Hf₂Si₃C₅ (I4̄m2); rev-vdW-DF2; calculated Eg: 0.00 eV
Nb₂MnVPt₄ (Cmmm); HISS; calculated Eg: 0.00 eV
ordered ZrMoAl₀.₇₅Ga₀.₂₅ (Amm2), under biaxial strain of -1.2% in the (001) plane; HSE06; calculated Eg: 0.00 eV
Ag₃PO₄ (P3̄m1); LDA; calculated Eg: 0.18 eV